{"formula": "Sc5RuAl2", "sg": "No. 55", "xc": "r2SCAN", "imaginary part of the dielectric constant due to interband transitions at 3 eV": 14, "imaginary part of the dielectric constant due to interband transitions at 5 eV": 7.1}
{"formula": "ScTiNi2Sn2", "sg": "No. 160", "xc": "r2SCAN", "imaginary part of the dielectric constant due to interband transitions at 0.5 eV": 25, "imaginary part of the dielectric constant due to interband transitions at 0.75 eV": 8.0, "imaginary part of the dielectric constant due to interband transitions at 1 eV": 3.5, "imaginary part of the dielectric constant due to interband transitions at 1.25 eV": 4.6, "imaginary part of the dielectric constant due to interband transitions at 1.5 eV": 13, "imaginary part of the dielectric constant due to interband transitions at 2 eV": 20}
{"formula": "La2Rh4Zn3", "sg": "No. 64", "xc": "r2SCAN", "imaginary part of the dielectric constant due to interband transitions at 3 eV": 16, "imaginary part of the dielectric constant due to interband transitions at 5 eV": 7.4}
{"formula": "DyCuCd", "sg": "No. 189", "xc": "r2SCAN", "imaginary part of the dielectric constant due to interband transitions at 0.5 eV": 76, "imaginary part of the dielectric constant due to interband transitions at 0.75 eV": 52, "imaginary part of the dielectric constant due to interband transitions at 1 eV": 32, "imaginary part of the dielectric constant due to interband transitions at 1.25 eV": 19, "imaginary part of the dielectric constant due to interband transitions at 1.5 eV": 14, "imaginary part of the dielectric constant due to interband transitions at 2 eV": 14}
{"formula": "YPd4GaAl2", "sg": "R-3m", "xc": "r2SCAN", "imaginary part of the dielectric constant due to interband transitions at 0.5 eV": 100, "imaginary part of the dielectric constant due to interband transitions at 0.75 eV": 64, "imaginary part of the dielectric constant due to interband transitions at 1 eV": 34, "imaginary part of the dielectric constant due to interband transitions at 1.25 eV": 26, "imaginary part of the dielectric constant due to interband transitions at 1.5 eV": 15, "imaginary part of the dielectric constant due to interband transitions at 2 eV": 9.0}
{"formula": "SrLa4Y3Se8", "sg": "No. 166", "xc": "r2SCAN+rVV10", "imaginary part of the dielectric constant due to interband transitions at 0.5 eV": 20, "imaginary part of the dielectric constant due to interband transitions at 0.75 eV": 5.4, "imaginary part of the dielectric constant due to interband transitions at 1 eV": 2.6, "imaginary part of the dielectric constant due to interband transitions at 1.25 eV": 1.9, "imaginary part of the dielectric constant due to interband transitions at 1.5 eV": 1.8, "imaginary part of the dielectric constant due to interband transitions at 2 eV": 2.9}
{"formula": "TiTaFeRu", "sg": "No. 216", "xc": "r2SCAN", "imaginary part of the dielectric constant due to interband transitions at 0.5 eV": 70, "imaginary part of the dielectric constant due to interband transitions at 0.75 eV": 50, "imaginary part of the dielectric constant due to interband transitions at 1 eV": 34, "imaginary part of the dielectric constant due to interband transitions at 1.25 eV": 25, "imaginary part of the dielectric constant due to interband transitions at 1.5 eV": 27, "imaginary part of the dielectric constant due to interband transitions at 2 eV": 31}
{"formula": "BaTa3Se6", "sg": "P63/mcm", "xc": "r2SCAN+rVV10", "imaginary part of the dielectric constant due to interband transitions at 0.5 eV": 0.15, "imaginary part of the dielectric constant due to interband transitions at 0.75 eV": 0.00, "imaginary part of the dielectric constant due to interband transitions at 1 eV": 0.00, "imaginary part of the dielectric constant due to interband transitions at 1.25 eV": 0.00, "imaginary part of the dielectric constant due to interband transitions at 1.5 eV": 0.07, "imaginary part of the dielectric constant due to interband transitions at 2 eV": 3.8}
{"formula": "YTaSn", "sg": "No. 129", "xc": "r2SCAN", "imaginary part of the dielectric constant due to interband transitions at 0.5 eV": 21, "imaginary part of the dielectric constant due to interband transitions at 0.75 eV": 16, "imaginary part of the dielectric constant due to interband transitions at 1 eV": 16, "imaginary part of the dielectric constant due to interband transitions at 1.25 eV": 18, "imaginary part of the dielectric constant due to interband transitions at 1.5 eV": 22, "imaginary part of the dielectric constant due to interband transitions at 2 eV": 18}
{"formula": "Sc4NiRh2Pd", "sg": "No. 166", "xc": "r2SCAN", "imaginary part of the dielectric constant due to interband transitions at 0.5 eV": 81, "imaginary part of the dielectric constant due to interband transitions at 0.75 eV": 28, "imaginary part of the dielectric constant due to interband transitions at 1 eV": 12, "imaginary part of the dielectric constant due to interband transitions at 1.25 eV": 9.0, "imaginary part of the dielectric constant due to interband transitions at 1.5 eV": 9.5, "imaginary part of the dielectric constant due to interband transitions at 2 eV": 7.7}
{"formula": "SrCuGe", "sg": "No. 109", "xc": "r2SCAN", "imaginary part of the dielectric constant due to interband transitions at 3 eV": 3.9, "imaginary part of the dielectric constant due to interband transitions at 5 eV": 6.8}
{"formula": "YPt2Al2", "sg": "I4/mmm", "xc": "r2SCAN", "imaginary part of the dielectric constant due to interband transitions at 0.5 eV": 57, "imaginary part of the dielectric constant due to interband transitions at 0.75 eV": 51, "imaginary part of the dielectric constant due to interband transitions at 1 eV": 29, "imaginary part of the dielectric constant due to interband transitions at 1.25 eV": 25, "imaginary part of the dielectric constant due to interband transitions at 1.5 eV": 21, "imaginary part of the dielectric constant due to interband transitions at 2 eV": 9.8}